Crystal; Functional; Remark; Calculated Tauc bandgap E_g [eV]; Refractive index at 633 nm
non-crystalline Si29.6B4.4O65.9; r²SCAN with HSE06's shift; a learned potential made the glass; 8.220; 1.461
non-crystalline Al–Sr–Si–O–N (15.7 at.% Al, 14.8 at.% Sr, 11.9 at.% Si, 49 at.% O and 8.7 at.% N); r²SCAN with HSE06's shift; a learned potential made the glass; 4.883; 1.704
non-crystalline Hf28.4Al3Zr2.4O66.2; r²SCAN with HSE06's shift; a learned potential made the glass; 5.418; 2.083
non-crystalline Si–Al–O–N (31.9 at.% Si, 10.1 at.% Al, 16.2 at.% O and 41.8 at.% N); r²SCAN with HSE06's shift; a learned potential made the glass; 4.852; 1.909